Computed values

Cs2CuMnCl6 (space group I4/mmm), neutral Cl vacancy (next to 1 Mn), 30-atom cell
functional: DFT-r2SCAN
remark: doubtful
net spin magnetic moment per cell: 13 μ_B

Pt2GeSn (space group Pmmn)
functional: v2-sregTM
N(E) within ~0.2 eV of E_F: 0.360 states/eV per atom